A complex of niobium substituting for hafnium and the fluorine interstitial (Nb_{Hf}–F_{i}) in monoclinic hafnium(IV) oxide (charge +1, spin 1/2, about C1 symmetry, nucleus: Hf with 7 O at 2.06 to 2.27 Å and 1 F at 2.23 Å, 2.2 Å from the atom with the most spin) was studied in HSE06, where its local spin population from Voronoi analysis equals -0.003 electrons and its N_d↑ − N_d↓ in the atom's PAW sphere equals -0.003 electrons.